Simulation summary

Formula  System  Functional  Change in the cell's outward dipole (after the step, with any gaseous product gone, from the surface before the step) [e Å]
α-cristobalite SiO2(101) with 4.9 single silanols per nm²  reaction O-SiH(NMe2)2* + tBuOH → O-SiH(NMe2)(OtBu)* + HNMe2 (co-reactant's ligand exchange; following O-H* + SiH(NMe2)3 → O-SiH(NMe2)2* + HNMe2; the grafted Si is bonded to one O of the surface), 1.63 nm² cell  r2SCAN+rVV10  -0.03
(10-10) face of AlN with no preadsorbed species  etch step *Al + *NH2 + HF(g) → *Al-F + NH3(g) (HF turning NH2 into NH3; once the site has reacted with 2 HF), 0.93 nm² surface cell  r2SCAN+rVV10  -0.19